Computed values

Li2Mn2GaTe5 (P21), (100) surface
functional: r²SCAN
surface energy: 0.32 J/m²